DFT results

| Compound | Symmetry | System | Method | Theoretical band gap Eg [eV] |
|---|---|---|---|---|
| ordered Sn₀.₅Ge₀.₅C₃ | P4̄2m, no. 111 | at 6 GPa | PBE | 0.88 |
| Mg2STe | P3m1 | +2% biaxial strain in the (0001) plane | GLLB-SC | 3.71 |